DFT results

At the DD-r2SCANH+SOC level, Ag<sub>2</sub>Cs<sub>3</sub>Cl<sub>2</sub>Br<sub>3</sub> (I4/mmm) shows a computed minimum direct energy gap of 5.662 eV. According to r2SCAN+SOC, Sc<sub>3</sub>S<sub>2</sub> (R-3m) has a volume per atom of 19.6 A^3/atom. According to DFT (PBEsol), Zr<sub>2</sub>GeN (P6<sub>3</sub>/mmc) (remark: without LO-TO splitting) has a highest optical phonon frequency at Γ of 537 cm⁻¹. According to hybrid DFT (HSE06), Ti2AuZn (I4/mmm) has a volume per atom of 16.0 A^3/atom. According to DFT (PBEsol), CuLi<sub>5</sub>O<sub>4</sub> (C2/m) (remark: without LO-TO splitting) has a highest optical phonon frequency at Γ of 636 cm⁻¹. At the MACE-MPA-0 (machine-learned potential) level, Al<sub>4</sub>PtRh<sub>3</sub> (Pmmm) (at 1.5 GPa) shows a lowest zone-center optical phonon frequency (negative if imaginary) of 81.93 cm⁻¹. At the DFT (PBEsol) level, TaCrSiC3 (P3m1) shows a formation enthalpy of 0.19 eV/atom. At the rVV10 level, isoferroplatinum (Pt<sub>3</sub>Fe) (remark: not the ground state) shows an electronic density of states near the Fermi level (within about 0.4 eV) of 1.127 states/eV per atom, a near-E<sub>F</sub> spin polarization of -41.01 % and a largest single-site spin moment (m<sub>max</sub>) of 3.130 μ_B. Experimentally, Pt3Fe (Pm-3m) has an ordered moment of 3.3 μB (Cu3Au type, for Fe, 0 K, saturation moment).